First-principles data

Compound & Case & Functional & Remark & Energy change on moving Ge from the film's middle to the site, negative if favorable [eV per Ge] \\
\hline
unsupported 6-cation-layer (111) slab cleaved from ferroelectric o-ZrO₂ (Pca21) & polar axis c, with 1 × (OH⁻ added on the positive face and H⁺ added on the negative face), doped with 1 Ge for Zr per 46 Å² cell, dopants in the outermost cation layer at the polarization's negative face & r2SCAN on r2SCAN+rVV10 geometries & the same calculation in r2SCAN+rVV10 missed its lab check; includes a lasting rearrangement of the host & -0.516 \\